First-principles data

| Formula | Symmetry | System | Theory | Remark | Result |
|---|---|---|---|---|---|
| spinel CdIn2O4 | Fd-3m | -2% biaxial strain in the (110) plane | r2SCAN meta-GGA | - | calculated minimum direct band gap 1.684 eV |
| Ca2MgBiAs | Cmc21 | - | rev-vdW-DF2 | doubtful: it includes the strain energy of another functional's geometry | ΔHf -0.93 eV per atom |
| scheelite-type calcium molybdenum oxide | - | biaxial ε∥ = -2%, (001) plane | DFT (PBEsol) | - | energy difference ΔE with respect to the unstrained lattice 5.871 meV atom⁻¹; avg. in-plane stress (+ = tension) -3.833 GPa |
| tetragonal magnesium cadmium zinc telluride (Mg2CdZnTe4) | P-4m2, #115 | at 3 GPa | r2SCAN meta-GGA | - | static dielectric constant κ 8.4 |
| tetragonal BeBa3N2O | P4/mmm, #123 | - | MACE-MPA-0 (machine-learned potential) | - | volume per atom 20.9 Å3/atom |
| In3YSb2Te6 | Cm | - | HSE06 hybrid DFT | - | ΔHf -0.48 eV per atom |
| LiZrNO | Pmmn | on the lattice of LiTiNO | DFT (PBEsol) | - | softest optical mode frequency at q = 0 (negative if unstable) 163.0 cm-1 |
| orthorhombic In3Al2As2Bi3 | Imm2, #44 | - | DFT-LDA | without LO-TO splitting | highest Γ-point phonon frequency 319 cm-1 |
| MgZn3Si2S8 | R-3m | - | DFT (PBEsol) | - | electron effective mass m* 0.18 m_0 |
| Ca2IrRhN2 | Pmmm | - | vdW-DF | - | density of states within about 0.2 eV of the Fermi energy 0.452 states/eV per atom |
| tetragonal HgCdC4N4Se4 | I-4, #82 | - | DFT (PBEsol) | - | average ε∞ 3.693; mean long-wavelength refractive index 1.922; optical anisotropy Δn (ne − no) -0.083 |
| tetragonal Ti-Pt-Pd compound TiPtPd2 | P4/mmm, #123 | lattice parameters set to HfPtPd2 values | r2SCAN meta-GGA | - | softest optical mode frequency at q = 0 (negative if unstable) 94.44 cm-1 |
| Ba2SCl2 | P-3m1 | - | r2SCAN+D3(BJ) | - | electron effective mass m* 0.65 m_0 |
| rhombohedral Al3InP2As2 | R3m, #160 | at 6 GPa | r2SCAN meta-GGA | - | volume per atom 21.5 Å3/atom |
| tetragonal SnCd2GeP4 | I-4, #82 | biaxially strained by +3.6% in the (100) plane, cell otherwise fixed | DFT (PBEsol) | - | calculated bandgap energy 0.20 eV |
| tetragonal Ru2SrSiP | I4mm, #107 | - | revTPSS | - | ΔHf -0.78 eV per atom |
| orthorhombic Sr3BrCl5 | Amm2, #38 | - | PET-OMat-S (machine-learned potential) | - | volume per atom 28.5 Å3/atom |
| orthorhombic potassium silver selenide (KAgSe) | Cmcm, #63 | - | DFT (PBEsol) | - | ΔHf -0.62 eV per atom |
| monoclinic platinum telluride (PtTe5) | P2/m, #10 | +1.12% [010]/[100] shear strain | r2SCAN meta-GGA | - | density of states within about 0.2 eV of the Fermi energy 0.231 states/eV per atom; energy difference ΔE with respect to the unstrained lattice 0.355 meV atom⁻¹; shear stress σs 0.351 GPa |
| ZrNb2C | Cmmm | - | r2SCAN meta-GGA | - | ρ 7.332 g cm⁻³; average distance from each atom to its closest neighbor 2.218 Å; unit cell dimension a 4.794 Å; b-axis length 8.799 Å; lattice constant c 3.104 Å; average of the 2 shortest interatomic distances from the Nb site 2.158 Å |
| CrB-type vanadium monoboride | - | -0.8% uniaxial deformation along [010] | HSE06 hybrid DFT | without LO-TO splitting | highest Γ-point phonon frequency 791 cm-1 |
| WCu2Ni | Pmmm | - | HSEsol+SOC | - | volume per atom 12.1 Å3/atom |
| Mg4TaNbN6 | C2 | - | DFT (PBEsol) | - | average ε∞ 6.487; mean long-wavelength refractive index 2.547 |
| rhombohedral sodium lithium tin fluoride (NaLiSn2F6) | R3, #146 | - | HSE06 hybrid DFT | - | ΔHf -2.54 eV per atom |